According to r²SCAN+rVV10, the (100) surface of Pb3SnSe4 in I4/mmm (15.2 Å film) has an electron affinity of 3.70 eV. At the HSE level, the (001) face of MgO4Ru in P21/c (film thickness 5.0 Å) (remark: doubtful: this k-mesh is coarse for a metal) shows an electron affinity of 5.13 eV. According to HSE, the (110) face of SeTeZn2 in I-42d (film thickness 14.5 Å) has an electron affinity of 3.46 eV. According to r²SCAN, the (100) face of AsBa2GaSn in P21/m (film thickness 22.6 Å) has an electron affinity of 2.81 eV. According to SCAN, the (100) face of NaRbS in P4/nmm (film thickness 11.6 Å) has an electron affinity of 1.47 eV. According to HSEsol, the (001) face of BeGeTe4Tl2 in I-42m (film thickness 13.1 Å) has an electron affinity of 4.37 eV. According to optPBE-vdW, the (100) face of AlAs2In2N in I-4m2 (film thickness 4.0 Å) has an electron affinity of 4.42 eV. At the r²SCAN+rVV10 level, the (100) face of Mg3MnO4 in I4/mmm (film thickness 6.4 Å) (remark: not the ground state) shows an electron affinity of 1.93 eV.